[rev-vdW-DF2 with HSE06 band edges] rutile germanium dioxide, cobalt in an interstitial position, each chemical potential set to the energy per atom of the pure element (remark: a lower state may be missing; an unsure finite-size correction; not checked against measurements): formation energy for E_F in the middle of the band gap = 2.19 eV, ground-state defect charge for E_F − E_V = E_g/2 = 3 e
[rev-vdW-DF2] cyclo-[CH(SiH)CHCHCHCH] on Si-terminated Mo₅Si₃(110) (remark: this method missed its lab check): formation energy referenced to gas-phase SiH₄, CH₄ and H₂ = 4.38 eV
[r2SCAN meta-GGA] MoSi2 (I4/mmm), added Al atom, having taken the site of one Si, which it pushed off: Al site moment, m(Al) = 0 μ_B, V_rel = 20.9 Å3, closest Al-Si contact = 2.50 Å, closest Al-Mo contact = 2.58 Å
[ωB97M-V/C-PCM//B3LYP-D4] the aqueous cleavage of the Si-N bond of SiF3-NHSi(OH)3 (a cluster model of silicon nitride) by water, 3 further explicit waters, in pure water, associative path (remark: this method missed its lab check; ωB97M-V's Si-N barriers are far below those from measured etch rates): Gibbs free energy barrier at 25 °C (largest rise from the reactants or any preceding minimum) = 25.9 kJ/mol, base-10 logarithm of the per-bond Eyring rate (s⁻¹) in neat water at 25 °C = 8.3
[DD-PBE0 on HSE06 geometries] hexagonal lanthanum oxide (P3̄m1), missing oxygen atom complexed with fluorine incorporated on the oxygen sublattice, charge -1, spin 1, on the O site with 6 La at a mean 2.73 Å and the O site with 4 La at a mean 2.39 Å, about Cs symmetry, nucleus: O with 4 La at 2.32 to 2.41 Å, 4.54 Å from the atom with the most spin, mean of 2 alike: isotropic ¹⁷O hyperfine constant A_iso = -0.62 MHz, electron–nuclear dipolar coupling constant T for ¹⁷O (A∥ = A_iso + 2T) = -1.93 MHz, ¹⁷O NQCC = 0.90 MHz, net spin within the atom's Voronoi cell = 0.043 electrons
[r²SCAN+rVV10//rev-vdW-DF2] reaction Mo(CH2CHCH2)Cp(CO)2* + O* → Mo(cyclo[CCHCHCHCH])(CH2CHCH2)(CO)2* + OH* on Mo(111) (remark: the same calculation in rev-vdW-DF2 missed its lab check): activation barrier with respect to the separately adsorbed reactants = 0.76 eV
[transition-state theory on HSE06//r²SCAN+rVV10 with r²SCAN+rVV10's prefactor] single Sn adatom on a WS₂ monolayer (remark: the same calculation in r2SCAN+rVV10 missed its lab check on barriers): jump rate per path along the easiest diffusion direction at 25 °C = 1.1e+06 s⁻¹, jump rate per path along the easiest diffusion direction at 100 °C = 1.9e+07 s⁻¹, jump rate per path along the easiest diffusion direction at 250 °C = 4.6e+08 s⁻¹, jump rate per path along the easiest diffusion direction at 400 °C = 2.7e+09 s⁻¹
[r2SCAN meta-GGA] amorphous indium-zinc oxide (2:1 In:Zn), O atom (bonded to 3 In and 1 Zn at 1.91 to 2.37 Å), defect-free, melt-quenched sample 8 (remark: such values missed their lab check; a learned potential made the glass): C_Q(¹⁷O) = 2.82 MHz, quadrupolar asymmetry parameter η_Q = 0.43
[RPBE//rev-vdW-DF2] Ti(CH3)2Cp2 adsorbed on Si-terminated C54-TiSi2(111) precovered with 2.8 (Cp) per nm², A = 1.82 nm² (remark: the same calculation in rev-vdW-DF2 missed its lab check on clean surfaces): energy of adsorption (negative = exothermic) = 0.84 eV, change in E_ads with respect to the pristine surface (positive = less strongly bound) = 0.48 eV
[r²SCAN+rVV10] amorphous SiO2 with 4.1 OH per nm², band of the bend of OH bonded to Si (mixed with the Si-O stretch of OH bonded to Si; 2 modes per cell) at the reacting site before the step O-H* + O-HfI3* → (O)2HfI2* + HI (earlier: HfI4 binds at O-H and loses I as HI), 1.5 nm² cell (remark: one small patch, and a learned potential made the glass): participation of the named motion in the band = 58 %
[optB88-vdW//rev-vdW-DF2] Ru(acac)2(CO)₂* → Ru(CH₃C(O)CHC(CH₂)O)(acac)(CO)₂* + H* on Ru(0001) with 5.7 NH nm⁻² preadsorbed, 1.59 nm² cell, acac: acetylacetonate (remark: the same calculation in rev-vdW-DF2 missed its lab check on clean surfaces' barriers): reaction barrier measured from the adsorbed reactant = 0.27 eV, change in transition-state energy from the clean surface, with both energies relative to the gas = 0.66 eV
[ωB97M-V//ωB97X-D3(BJ)] the gas-phase dissociative electron attachment e⁻ + SeH(OSiMe3) → SeH⁻ + OSiMe3 (remark: not checked against measurements): 0 K thermochemical limit for the reaction = 0.56 eV